Calculations on a single Cr adatom on Si(100)-(2×1), with one Cl on each dimer atom with r²SCAN+rVV10 (remark: the adatom is metastable, as it's lower once it enters or rearranges the surface; may depend on the cell and k-mesh) yield a d(ad–Cl), shortest, most stable site of 2.75 angstrom, a h_ad at the global-minimum site (zero at the clean surface's outermost atom) of -1.21 angstrom, a Bader charge in the ground-state adsorption site of 0.93 e and an unsigned Hirshfeld spin moment of the adatom in its ground-state adsorption site of 4.36 μB.